DFT results

[ωB97M-V/SMD//B3LYP-D4 with no outer waters and a literature proton hydration energy] the aqueous equilibrium [WO2Cl2(OH)(H2O)]⁻ ⇌ [WO2Cl2(OH)2]²⁻ + H⁺ (remark: this method missed its lab check; the method's mean absolute error on like measurements is 4.1 log units): pK_a at 25 °C = 3.2, standard Gibbs free energy of reaction at 25 °C = 18.4 kJ mol⁻¹
[optB88-vdW//rev-vdW-DF2] reaction 20 CoSi2(s) + Co(iPr-amd)2(g) → Si3N4(s) + 21 CoSi(s) + 16 SiC(s) + 17 H2(g), iPr-amd: N,N'-diisopropylacetamidinate (remark: this method missed its lab check, putting depositions too far uphill): ΔE_rxn (electronic) = -11.30 eV, free energy of reaction, ΔG_r, at 200 °C and a partial pressure of 1 bar for each gas = -22.59 eV, free energy of reaction, ΔG_r, at 300 °C and a partial pressure of 1 bar for each gas = -24.18 eV, free energy of reaction, ΔG_r, at 400 °C and a partial pressure of 1 bar for each gas = -25.77 eV
[rev-vdW-DF2] the reaction CHCHCHCHCH* → CHCHCHCHC* + H* on Ir(111): breaking C-H bond distance at the TS = 1.44 Å, magnitude of the imaginary vibrational wavenumber at the saddle point, slab kept rigid = 742 cm^-1, q_Bader(ads) at the TS = -0.45 e, zero-point energy correction to the forward activation energy = -0.12 eV
[detailed balance with unit sticking on r2SCAN+rVV10//rev-vdW-DF2] Cu(acac)2 adsorbed on Al-terminated θ-CuAl2(001), acac: acetylacetonate (remark: the same calculation in rev-vdW-DF2 missed its lab check on binding energies; a bond is so stretched that an adsorbate may be little more than its pieces): log10 of the desorption rate constant in s⁻¹ at 200 °C = -28.2, log10 of the desorption rate constant in s⁻¹ at 300 °C = -19.9, log10 of the desorption rate constant in s⁻¹ at 400 °C = -14.1